Sr$_{2}$RhFeSi$_{2}$ in P$\bar{4}$m2, no. 115 by SevenNet-l3i5 (machine-learned potential) (remark: without LO-TO splitting) → top zone-centre optical mode 343 cm⁻¹
CsTiI$_{3}$ in P6$_{3}$/mmc, no. 194 by MACE-MPA-0 (machine-learned potential) (remark: without LO-TO splitting) → top zone-centre optical mode 165 cm⁻¹